Simulation summary

Compound; Symmetry; Functional; Distance to the next valence band [eV]
NaAt; Fm-3m; r2SCAN+rVV10; 0.00
C22H18F4I2N2S2; P-1; r2SCAN+rVV10; 0.00
Tl3Br2Cl; Immm; r2SCAN+rVV10; 0.60
C11H12ClN3S2; P-1; r2SCAN+rVV10; 0.10
Li3Sb; Fm-3m; r²SCAN; 0.00
YTl3I6; C2; r2SCAN+rVV10; 0.33
InK3Sb2; Ibam; r2SCAN+rVV10; 0.00
AlAsO4; I-4; r²SCAN; 0.00
TiLaKS4; P2_1/m; r2SCAN+rVV10; 0.06
Al2CaP2; P6_3/mmc; r²SCAN; 1.33
Ba9Nb2OCN10; P-1; r²SCAN; 0.00
C34H26; P-1; r2SCAN+rVV10; 0.50
La2Se3O9; Pnma; r²SCAN; 0.00
Rb3Br2Cl; P-3m1; r2SCAN+rVV10; 0.00
MgRb6Cl8; Fm-3m; r2SCAN+rVV10; 0.00
GaRbH2AsO4F3; C2/c; r²SCAN; 0.00
TaLiAs2O6; C2; r²SCAN; 0.37
C17H14O7; P-1; r2SCAN+rVV10; 0.07
HfK4O4; P-1; r²SCAN; 0.01
Zn3Cs4F10; Cmce; r²SCAN; 0.00
InTlRbCl3; C2/m; r2SCAN+rVV10; 1.53
V2O5; Pbam; r²SCAN; 0.18
K2[B(OH)3](C2O4); Pnma; r2SCAN+rVV10; 0.00
C14H18N2OS; P-1; r2SCAN+rVV10; 0.01